At the DFT-LDA level, a sheet of ZrNCl (zirconium nitride chloride) [R-3m, rhombohedral] (2 layers thick) shows an average electron effective mass of 0.58 m_0.

At the r2SCAN+D3(BJ) level, ordered InSe0.5S0.5 [R3m, rhombohedral] shows an average electron effective mass of 0.13 m_0.

At the DFT (PBEsol) level, Nb2O8ScY [P2, monoclinic] (remark: doubtful) shows an average electron effective mass of 2.03 m_0.

According to DFT (PBEsol), ordered Al0.5In0.5ScO3 [Cm, monoclinic] has an average electron effective mass of 0.49 m_0.

At the PBE+D3(BJ) level, a sheet of Sb2S3 (antimony trisulfide) [R-3m, rhombohedral] (1 ML) shows an average electron effective mass of 0.16 m_0.

According to PBEsol+U, TiSiO4 (titanium orthosilicate) [F-43m, cubic] (remark: doubtful) has an average electron effective mass of 4.75 m_0.

According to DFT (PBE), ordered AlAs0.75P0.25 [P-43m, cubic] has an average electron effective mass of 0.31 m_0.

According to revPBE, GeN4O2Si2Ti [P1, triclinic] (remark: doubtful) has an average electron effective mass of 1.44 m_0.

At the r2SCAN+D3(BJ) level, PbO (lead(II) oxide) [Pmn21, orthorhombic] (remark: doubtful) shows an average electron effective mass of 0.30 m_0.

According to PBEsol+D3, a sheet of InSe (indium monoselenide) [R3m, rhombohedral] (2 layers thick) has an average electron effective mass of 0.14 m_0.

At the DFT (PBEsol) level, Sc2Ge4TaNbO16 [C2] shows an average electron effective mass of 2.81 m_0.

At the DFT (PBEsol) level, HfSnO4 [P-4m2] shows an average electron effective mass of 0.29 m_0.

At the DFT (PBEsol) level, a sheet of ordered W0.5Mo0.5Se0.75S0.25Te shows an average electron effective mass of 0.51 m_0.

According to PBE+D3(BJ), Se (selenium) [P3121, trigonal] has an average electron effective mass of 0.10 m_0.

According to DFT (PBEsol), CaMgC2N4 [C2/m] has an average electron effective mass of 0.66 m_0.

At the DFT-LDA level, CdZrO3 (cadmium zirconate) [R3c, rhombohedral] shows an average electron effective mass of 0.42 m_0.